DFT results

At the DFT-PBEsol level, La4RuZn2 [C2/m] shows an incompressibility of 54 GPa. According to DFT (LDA), the (110) surface of LaScGa2 [Fm-3m] (10.0 Å film) (remark: doubtful: it includes the strain energy of another functional's geometry) has a surface energy per unit area of 1.1 J/m². At the DFT-PBEsol level, a (010)-oriented surface of La2NiGaSi2 [Imm2] (4.2 Å film) shows a density of electronic states g(E) within roughly 0.2 eV on either side of the Fermi level of 0.761 states/eV per atom. At the DFT-HSE06 level, a slab cut parallel to the (101) plane of BaCaAsF (about 8 Å thick (on the ordered crystal's own axes), with Cd for the outermost Ca) shows an ionisation energy of 4.4 eV. According to HSE03, the (010) surface of Ga2AlAsTe3 [Cm] (8.2 Å film) has a calculated minimum direct band gap of 1.741 eV. According to HSE06+D3, a 2D sheet of Hf3TiS8 [R-3m] (2 layers) has a mean nearest-neighbour (NN) spacing of 2.474 angstrom, a thickness between the outermost atoms of 9.025 angstrom and a mean interlayer distance of 6.116 angstrom. According to rev-vdW-DF2, a neutral S monovacancy (V_S) (site 3 of 4) in TaTi2SnS8 [C2/m] (24-atom cell, from the pure elements) (remark: doubtful: it includes the strain energy of another functional's geometry) has a formation energy E_f of 1.5 eV. According to DFT-HSE06, a (100)-oriented surface of Nb3AsP2 [Fdd2] (7.1 Å film) (remark: doubtful) has a calculated E_gap of 0.4 eV.